trigonal Hf$_3$SSe$_4$Te (space group P3m1), neutral vacant selenium site ($\mathrm{Va_{Se}}$) (site 2 of 4), 36-atom host supercell, chemical potentials taken from the elemental phases / optB88-vdW (remark: doubtful: it includes the strain energy of another functional's geometry) / E$_{form}$: 3.84 eV
(1 0 1) tetragonal Ba$_3$In$_2$O$_6$ surface (space group I4/mmm), 12.4 Å thick film / PBEsol / surface energy: 0.70 J/m²
zincblende gallium monoarsenide (space group F-43m), tellurium dopant on an arsenic site ($\mathrm{Te_{As}}$), substitution level 1/16 / SCAN (remark: doubtful: it includes the strain energy of another functional's geometry) / substitution energy: 1.20 eV
monoclinic ordered Sn$_{1.5}$Ge$_{1.5}$N$_4$ (space group Pm), indium dopant on a tin site ($\mathrm{In_{Sn}}$) (site 2 of 3), substitution level 1/6 / PET-OMAD-S (machine-learned potential) / substitution energy: 1.07 eV
Ti2Ga, (10-10) film, about 8 Å thick, with Tl for the outermost Ga / PBE / density of states within about 0.2 eV of the Fermi energy: 1.321 states/eV per atom
monoclinic H$_4$MnO$_2$Cl$_2$ (space group C2/m) / TPSS / magnetic moment per atom: 0.56 μB per atom
monoclinic BaPbTiSnO$_6$ (space group Pm) / MACE-MPA-0 (machine-learned potential) / highest Γ-point phonon frequency of the simulation cell: 657.2 cm-1 / E$_{mix}$ (ref. BaPbTi$_2$O$_6$ and BaPbSn$_2$O$_6$, both Pmm2): 3.453 meV atom⁻¹
Ruddlesden-Popper Ba2PbO4 (space group I4/mmm), (001) surface, 6.7 Å film / revPBE+D3(BJ) (remark: doubtful: it includes the strain energy of another functional's geometry) / surface energy: 0.79 J/m²
NbSTe (space group R3m), sheet, 1 layer / PBE+D3(BJ) / calculated band gap: 0.00 eV
rhombohedral Hf$_2$N$_2$ClBr (space group R3m), atomically thin sheet, layer number N = 1 / LDA (remark: doubtful) / E$_{vac}$ − E$_{CBM}$: 4.19 eV
hexagonal TiMoS$_4$ (space group P-6m2), phosphorus dopant on a sulfur site ($\mathrm{P_{S}}$) (next to 3 Mo), substitution level 1/16 / LDA / substitution energy: 1.80 eV
(1 1 1) AuCu3-type ScIn$_3$ surface (space group Pm-3m), 7.7 Å thick film / LDA+SOC / calculated band gap: 0.00 eV